Within r²SCAN+SOC, TaAgPtPd [No. 119] is found to have a formation energy from the elements of -0.24 eV/atom.

Within MACE-MPA-0+D3(BJ) (machine-learned potential), Ge2BiSbSe6 [No. 146] is found to have a volume of 27.1 Å³/atom.